Calculated properties

PBEsol gives Na3TaSe3S in Cm a mean high-frequency relative permittivity of 3.808 and a direction-averaged n(0) of 1.951. PBEsol gives zinc-blende MgSe a mean high-frequency relative permittivity of 4.761, a direction-averaged n(0) of 2.182 and a linear birefringence (e-ray index minus o-ray index) of 0.000. Experimentally, MgSe (phase not stated) has a refractive index of 2.42 (at 589 nm). Experimentally, MgSe (rock-salt, Fm-3m) has an electronic permittivity of 5.95. PBEsol gives the indium aluminum nitride InAlN2 in P-4m2, tetragonal (at 6 GPa) (remark: doubtful) a mean high-frequency relative permittivity of 6.165, a mean phonon thermal conductivity κ_ph at a temperature of 300 K of 118.4 W/m·K, a phonon thermal conductivity perpendicular to the c-axis at 300 K of 134.0 W/m·K, a lattice thermal conductivity parallel to c (300 K) of 87.20 W/m·K, an isotropic average of the lattice thermal conductivity tensor at 300 K in the absence of isotopic disorder of 119.9 W/m·K and a direction-averaged n(0) of 2.483. r2SCAN predicts that CdLi2SiSe2STe in Cm, monoclinic has a mean high-frequency relative permittivity of 5.410 and a direction-averaged n(0) of 2.326. PBEsol gives ScRbGeBr5Cl in P1, triclinic a mean high-frequency relative permittivity of 3.707 and a direction-averaged n(0) of 1.925. r2SCAN gives the Rb-K-Au-Bi compound Rb2KAu3Bi2 in R-3m, rhombohedral (at 2 GPa) (remark: doubtful) a mean high-frequency relative permittivity of 10.52 and a direction-averaged n(0) of 3.243. PBEsol predicts that CuBSSe in I2_12_12_1, orthorhombic has a mean high-frequency relative permittivity of 9.392 and a direction-averaged n(0) of 3.065. PBEsol gives the strontium magnesium antimonide SrMg5Sb4 in P-3m1, trigonal (remark: doubtful) a mean high-frequency relative permittivity of 12.05 and a direction-averaged n(0) of 3.471. PBEsol gives Au2ZnGeTe2Se2 in P1 (remark: doubtful) a mean high-frequency relative permittivity of 13.05 and a direction-averaged n(0) of 3.613. PBEsol gives InCd2NaSeS3 in Cm, monoclinic (remark: doubtful) a mean high-frequency relative permittivity of 5.755 and a direction-averaged n(0) of 2.399. HLE16 predicts that CaHgCl2 in R-3m (+1.12% shear strain between [0001] and [11-20]) has a mean high-frequency relative permittivity of 2.589 and a direction-averaged n(0) of 1.609. LDA predicts that the barium lead hafnium oxide BaPbHf2O6 in Imm2, orthorhombic has a mean high-frequency relative permittivity of 5.333 and a direction-averaged n(0) of 2.309.